Simulation summary

compound & symmetry & system & method & remark & result \\
\hline
EuICl & Pmmn, #59 & - & r2SCAN+rVV10 & - & V/N 39.3 Å^3/atom \\
RhAc & Cmcm, #63 & - & DFT-r2SCAN & - & V/N 26.0 Å^3/atom \\
GdLuGaAlO6 & P-1 & - & DFT-HSE06 & - & optical dielectric constant 3.92; minimum optical phonon frequency at q = 0 89 cm⁻¹; highest phonon frequency at Γ with the non-analytical term correction 716 cm⁻¹ \\
infinite-layer FeSrO$_{2}$ & - & element: O, temperature: 1200, vacancies: 2 & PET-OMat corrected by r2SCAN+U, by classical dynamics & - & base-10 logarithm of the oxygen tracer diffusivity D* (or its upper bound) at 1200 K and 2% vacancies on the O sublattice, by MD using a DFT-corrected machine-learning potential -6.54 cm²/s; log σ$_{ion}$ (or upper bound) for O at T = 1200 K and 2% O-site vacancy concentration -1.14 log₁₀ of S/cm \\
Al$_{3}$In$_{2}$Y$_{3}$O$_{12}$ & Ia-3d, #230 & - & DFT-r2SCAN & - & E$_{form}$ -3.18 eV per atom \\
LuFe2SiC & Cmcm & - & DFT-HSE06 & - & computed E$_{g}$ 0.00 eV \\
SnSrK$_{2}$O$_{4}$ & I-4, #82 & - & DFT-HSE06 & - & E$_{form}$ -1.86 eV per atom \\
Cs2C13As3 & P-3 & (0001) surface & r2SCAN+rVV10 & - & surface formation energy 0.10 J/m² \\
Al$_{4}$Ni$_{2}$Se & R-3m, #166 & - & DFT-r2SCAN & - & B$_{0}$ 52 GPa \\
NaBi4S7 & P-3m1 & (0001) surface & r2SCAN+rVV10 & - & surface formation energy 0.15 J/m² \\
YAlSb & P4/nmm & - & DFT-r2SCAN & - & theoretical density 5.24 g cm⁻³; E$_{hull}$ (compound itself excluded from the hull) 301 meV atom⁻¹; cohesive energy 4.05 eV per atom; density of states at the Fermi level 0.37 per eV per atom \\
VTi$_{14}$RhLa$_{16}$Tl$_{16}$O$_{64}$ & P4mm, #99 & - & r2SCAN+U+rVV10 & - & V/N 14.9 Å^3/atom \\
(SF6)(F2) & P-1 & (100) surface & r2SCAN+rVV10 & - & surface formation energy 0.10 J/m² \\
Bi$_{2}$TeO$_{6}$ & P2$_{1}$2$_{1}$2$_{1}$, #19 & - & DFT-r2SCAN & - & shear modulus G 17 GPa; Young's modulus E 47 GPa \\
MoYN$_{2}$ & Pnma, #62 & neutral N vacancy (V$_{N}$), N-rich & DFT-r2SCAN & - & formation energy 2.23 eV \\
NaAgAl$_{2}$(CO$_{3}$)$_{2}$(OH)$_{4}$ & C2/m, #12 & - & DD-r2SCANH with spin-orbit coupling & - & DD-r²SCANH E$_{g}$(min. direct) − E$_{g}$(fundamental) 0.17 eV \\
Cu$_{2}$LiPSe$_{4}$ & I-4, #82 & (100) surface & r2SCAN+rVV10 & - & surface formation energy 0.51 J/m² \\
Rb3Li2CuMg2ZnTeS5 & Imm2 & - & DD-r2SCANH with spin-orbit coupling & - & DD-r²SCANH E$_{g}$(min. direct) − E$_{g}$(fundamental) 0.00 eV \\
Ca3O(CO4) & I4/mcm & - & DFT-HSE06 & - & computed E$_{g}$ 6.58 eV \\
Ti$_{2}$ZrPb$_{3}$O$_{9}$ & Pmm2, #25 & (001) surface & DFT-r2SCAN & may be polar & surface formation energy 1.38 J/m² \\
BSe & P63mc & - & HSE06+D3 & - & computed E$_{g}$ 2.47 eV \\
V$_{3}$NiO$_{6}$ & R-3, #148 & (0001) surface & DFT-r2SCAN & - & WF 3.88 eV \\
thallium niobate (TlNbO$_{3}$) & P2$_{1}$/c, #14 & - & DFT-HSE06 & - & computed E$_{g}$ 3.23 eV \\
La$_{2}$BC & C2/m, #12 & (401) surface & DFT-PBEsol & - & WF 2.73 eV \\
AlLiGeSiN$_{4}$ & I-4, #82 & Li vacancy (V$_{Li}$) & the study of a defect (r2SCAN, against HSE06's band edges, with one trapped carrier's self-interaction removed) & - & formation energy of the defect with the Fermi level at mid-gap, under growth conditions that favour it 2.69 eV \\
Cu$_{2}$GeI$_{4}$ & P-3m1, #164 & - & HSE06 with spin-orbit coupling & - & computed E$_{g}$ 1.97 eV \\
BiTlK$_{2}$Se$_{3}$ & P2$_{1}$3, #198 & (201) surface & r2SCAN+rVV10 & - & surface formation energy 0.38 J/m² \\
DyRhIn & P-62m & - & DFT-r2SCAN & 4f moments left out & net magnetic moment μ 0.00 μB/atom \\
Y$_{11}$W$_{12}$O$_{48}$B & Cm, #8 & - & r2SCAN+U & - & shear modulus G 66 GPa; Young's modulus E 172 GPa \\
Pt4Br5F11 & P1 & - & r2SCAN+rVV10 & - & E$_{form}$ -1.12 eV per atom \\
Ir$_{2}$Ca$_{5}$ICl & I4/mcm, #140 & face: (0 0 1) & DFT-r2SCAN & - & average surface energy γ$_{avg}$ of the Wulff particle 0.45 J/m²; surface area fraction of the dominant form on the equilibrium crystal shape 47 %; Wulff shape flatness 2.2; Wulff shape elongation 1; sphericity of the Wulff shape 0.84; energy of formation of a 5 nm nanocrystal -0.865 eV per atom \\
In$_{3}$Zn$_{2}$Pt$_{4}$Ni$_{7}$N$_{2}$ & P4/mmm, #123 & (114) surface, spin-restricted & DFT-r2SCAN & - & surface formation energy 1.36 J/m² \\